formula; symmetry; case; functional; remark; result; experiment
orthorhombic ScInN2; Pmmn, no. 59; (010)-oriented surface, 4.6 Å film; r²SCAN; -; electron affinity χ 2.58 eV; -
m-HfO2; -; H(i)^0, 24-atom cell; PBE; -; maximum atomic displacement in the host lattice 0.269 Å; -
tetragonal Pt5InAs; P4/mmm, no. 123; Sn(In), 1 in 4; PBE; -; "a-axis lattice constant 4.055 Å; c-axis lattice parameter 7.181 Å; mean dopant–neighbour distance over the 12 closest atoms 2.876 Å; atomic volume change ΔΩ/Ω0 0.207 %"; -
monoclinic HfZrGe2O8; Pm, no. 6; -; MACE-MPA-0 (machine-learned potential); -; incompressibility 92 GPa; -
orthorhombic Ga2AlN3; Cmc2_1, no. 36; V(N)^0 (site 3 of 3), 24-atom cell, from the pure elements; MACE-MPA-0 (machine-learned potential); -; ΔEf 3.80 eV; -
trigonal GaAl2P3; P3m1, no. 156; (11-20)-oriented surface, 3.9 Å film; WC; doubtful: it includes the strain energy of another functional's geometry; surface energy 0.77 J m-2; -
trigonal MgZn2O3; P3m1, no. 156; Ga(Zn) (site 1 of 4), 25% Ga; PBE; -; "a-axis lattice constant 3.334 Å; c-axis lattice parameter 15.70 Å; mean dopant–neighbour distance over the 4 closest atoms 1.998 Å; atomic volume change ΔΩ/Ω0 2.540 %"; -
BeTiCTe; R3m; (11-20) surface, 6.7 Å film; PET-MAD-S 1.6 (machine-learned potential); doubtful: the cells may differ in a second way, such as a distortion that only some of them made, so their differences needn't come from the stated change; surface energy -0.71 J m-2; -
monoclinic ScAlN2; Cm, no. 8; (010)-oriented surface, 15.4 Å film; PBEsol; -; surface energy 1.74 J m-2; -
epsilon-Au3In; -; (100)-oriented surface, 9.4 Å film; WC; -; E_vac − EF 4.93 eV; -
monoclinic TaNbMoWAs8; Cm, no. 8; -; PET-OMAD-S (machine-learned potential); -; V/N 17.2 Å3/atom; -
AgGaTe2; I-42d; (110) surface, 4.4 Å film; PBEsol; -; E_vac − E_VBM 5.59 eV; -
orthorhombic Sn2SSe; Pmn2_1, no. 31; (100)-oriented surface, 4.1 Å film; PBE; -; E_vac − E_VBM 4.92 eV; -
orthorhombic Ba2Cl3F; Pmc2_1, no. 26; -; PBEsol; -; "ε∞ (isotropic average) 3.265; isotropically averaged refractive index n(λ → ∞) 1.807"; -
orthorhombic HfTiGe2Si2; F222, no. 22; -; PET-OMat-S (machine-learned potential); -; lowest zone-centre optic mode frequency (negative when imaginary) 104.0 1/cm; -
hexagonal Ag3As; P6_3/mmc, no. 194; (0001)-oriented surface, 9.6 Å film; r²SCAN; -; E_vac − EF 4.56 eV; -
monoclinic W2As2IBr; Pm, no. 6; -; PET-OMAD-S (machine-learned potential); doubtful: it includes the strain energy of another functional's geometry; ΔEf 0.11 eV atom⁻¹; -
trigonal CdZn3S4; P3m1, no. 156; (11-20)-oriented surface, 9.8 Å film; PBE+D3(BJ); -; E_vac − E_VBM 5.98 eV; -
PbHgS2; R3m; -; r²SCAN; -; "a-axis lattice constant 4.104 Å; c-axis lattice parameter 22.60 Å"; -
tetragonal BaPbZrNbO6; I4/mmm, no. 139; -; MACE-MPA-0 (machine-learned potential); -; maximum phonon frequency at Γ (simulation cell) 639.8 1/cm; -
GeSe2; -; In(Ge) in a sheet, 1 in 12; LDA; -; E_vac − EF 5.79 eV; -
rhombohedral LaScH4; R-3m, no. 166; (11-20)-oriented surface, 7.3 Å film; PBE; -; "film thickness measured between the outermost atomic centers 5.798 Å; shortest nearest-neighbor distance 1.985 Å"; -
ilmenite NaSbO3; -; -; PBE+D3(BJ); -; theoretical Eg 2.57 eV; band gap = 3.6 eV (ilmenite)
tetragonal CoPdGe; P4/nmm, no. 129; (100)-oriented surface, 3.6 Å film; r²SCAN; -; magnetic moment per atom 0.55 μB/atom; -
monoclinic Cu2SnS3; -; (010)-oriented surface, 17.1 Å film; PBEsol; -; "mean NN distance 2.280 Å; film thickness measured between the outermost atomic centers 15.59 Å; shortest nearest-neighbor distance 2.190 Å"; -
In4Te3; R-3m; (10-11) surface, 3.7 Å film; PBEsol; -; surface energy 0.44 J m-2; -
2H-ZnS; -; (10-10)-oriented surface, 13.1 Å film; PBE; -; E_vac − E_VBM 5.96 eV; ZnS (phase not stated): ionisation energy = 7.5 eV (photothreshold)
monoclinic RbH2CdOI3; Cc, no. 9; -; PBEsol; -; average nearest-neighbor distance around Cd (CN = 4) 2.785 Å; -
CoAl3; P4/mmm; Zn substituting for Co, 1 in 8; PBEsol; -; substitution energy E_sub 1.47 eV; -
trigonal Re2Cr; P-3m1, no. 164; (0001)-oriented surface, 6.6 Å film; PBE; doubtful; surface energy 2.18 J m-2; -
galena (PbS); Fm-3m; (001) surface, 18.0 Å film; PBEsol; -; electron affinity χ 3.53 eV; PbS (Fm-3m): electron affinity = 4.6 eV (300 K)
NbFeSb half-Heusler; -; (110)-oriented surface, 8.4 Å film; SevenNet-0 (machine-learned potential); -; surface energy 1.27 J m-2; -